Formula & Case & Functional & Mean outward relaxation of the nearest neighbours around the defect [Å] & Largest host-atom relaxation distance [Å] \\
\hline
L12-ordered Au$_{3}$Ag & neutral $\mathrm{V_{Au}}$ defect, calculated in a cell of 32 atoms & r2SCAN & -0.050 & 0.066 \\